| crystal | system | functional | remark | Bader charge of La (at the start of migration) [e] | net spin moment (at the start of migration) [μB] | distance from La to its nearest atom (at the start of migration) [Å] | strain energy of the glass (at the start of migration) [eV] |
|---|---|---|---|---|---|---|---|
| lanthanum interstitial in methylated silica glass (SiCOH) with two methyls per three silicon atoms | charge state +1, averaged over cells | r2SCAN meta-GGA | the glass is a bond-switching model | 2.21 | 0 | 2.13 | 9.27 |